Calculated properties

HSE06 predicts that a two-dimensional (2D) nanosheet of orthorhombic WSnS₄ (No. 59) (2 layers) has a work function of 6.17 eV.
PBEsol predicts that the (010) surface of Mg3LaY2Ir3 (Amm2) (18.8 Å film) has a work function of 3.08 eV.
r2SCAN+rVV10 gives the (110) surface of MgVRu2 (P4/mmm) (6.3 Å film) a work function of 4.59 eV.
r²SCAN gives the (001) surface plane of monoclinic Ti₈C₂N (No. 12) (9.0 Å film) a work function of 4.45 eV.
HSE03 predicts that the (001) surface plane of tetragonal ScAu₄ (No. 87) (4.0 Å film) has a work function of 4.42 eV.
r²SCAN gives a thin (010)-oriented layer of Sc₄FeGa (about 12 Å thick (on the ordered crystal's own axes), with Hf for the outermost Sc) a work function of 3.65 eV.
HSEsol gives the (110) surface plane of tetragonal YAu₄Sn (No. 123) (10.3 Å film) a work function of 4.16 eV.
vdW-DF-cx predicts that the (110) surface plane of FeB-type TiSi (4.7 Å film) has a work function of 4.27 eV.
vdW-DF3-opt2 gives the (100) surface plane of tetragonal BaAg₂GaSn (No. 129) (4.7 Å film) a work function of 3.49 eV.
r²SCAN gives the (101) surface plane of tetragonal Nb₄BSi (No. 124) (5.7 Å film) a work function of 3.58 eV.
HISS predicts that the (010) surface plane of orthorhombic Ba₃Al₂GeSi (No. 44) (12.5 Å film) has a work function of 3.12 eV.
HISS+SOC predicts that a thin (311)-oriented layer of AuAl₂ (about 13 Å thick) has a work function of 4.72 eV.